{"compound": "Pt3Al", "space_group": "I4/mcm", "system": "Sn substituting for Al, 1 in 8", "method": "DFT-r2SCAN", "remark": "doubtful: the average over energy may be far from the value at the Fermi level itself, and can even change the other way", "N(E) within ~0.4 eV of E_F [states/eV per atom]": 0.497}
{"compound": "NbMoS4", "space_group": "P-6m2", "system": "In substituting for Nb, 1 in 4", "method": "DFT (LDA)", "N(E) within ~0.4 eV of E_F [states/eV per atom]": 0.299}
{"compound": "Ru3Rh", "space_group": "P-6m2, No. 187", "system": "V(Rh)×, 36-atom supercell", "method": "DFT-r2SCAN", "N(E) within ~0.4 eV of E_F [states/eV per atom]": 0.904}
{"compound": "rock-salt yttrium antimonide", "space_group": "Fm-3m, No. 225", "system": "Si(Sb), 1 out of 16", "method": "DFT-PBE", "N(E) within ~0.4 eV of E_F [states/eV per atom]": 0.188}